According to r2SCAN, NaAsF$_{6}$ in I4/m has an E$_{f}$ of -2.6 eV atom⁻¹.
According to r2SCAN, TiCuAl$_{2}$ in P4/mmm has a volumetric mass density of 4.75 g/cm^3, an energy relative to competing phases of -13 meV per atom, an energy of cohesion of 4.35 eV atom⁻¹ and an electronic DOS g(E$_{F}$) of 0.43 per eV per atom.
At the r2SCAN, for the best-conducting or the mean polarisation level, IrBe$_{2}$Al in Fm$\bar{3}$m (remark: above a zero of ε1 at 2.35 eV that is too damped to count) shows a lowest plasmon energy (best-conducting or mean polarization) of 22.76 eV.
According to r2SCAN+rVV10, Rb2NaSbCl6 in I4/m has a volumetric mass density of 3.02 g/cm^3 and an energy of cohesion of 3.16 eV atom⁻¹.
According to r2SCAN+rVV10, Pb(SCN)Cl in Pnma has a volumetric mass density of 4.88 g/cm^3, an energy relative to competing phases of 173 meV per atom and an energy of cohesion of 4.41 eV atom⁻¹.
According to r2SCAN, MgZn in Fd$\bar{3}$m has a volumetric mass density of 4.33 g/cm^3, an energy relative to competing phases of 160 meV per atom, an energy of cohesion of 1.55 eV atom⁻¹ and an electronic DOS g(E$_{F}$) of 0.31 per eV per atom.
According to PBEsol, quasi-harmonic to first order, β-LuAlB$_{4}$ has a PBEsol coefficient of linear thermal expansion (CLTE) at 300 K, averaged over the three axes of 7.3 ppm/K, an average linear thermal expansion coefficient from 300 to 1000 K calculated with PBEsol of 9.4 ppm/K, a thermodynamic Gruneisen parameter γ$_{th}$ from PBEsol at T = 300 K of 1.42 and a (∂P/∂T)_V at 300 K from PBEsol of 3.92 MPa/K.
At the r2SCAN+rVV10 level, Ti$_{2}$O$_{3}$F in Pnnm shows a V/N of 10 Å³/atom.
At the r2SCAN level, YSc$_{3}$Cu$_{2}$ in P4/mmm shows a volumetric mass density of 4.65 g/cm^3, an energy relative to competing phases of 66 meV per atom, an energy of cohesion of 4.13 eV atom⁻¹ and an electronic DOS g(E$_{F}$) of 1.03 per eV per atom.
At the r2SCAN level, LiTaSiO$_{5}$ in Cc shows a magnetic moment per atom of 0.0 μB per atom.
According to rev-vdW-DF2, Hg$_{3}$SiF$_{6}$ in P2/m has a V/N of 18 Å³/atom.
At the HSE06 level, Sn2SeI2 in R-3m shows a theoretical energy band gap of 1.1 eV.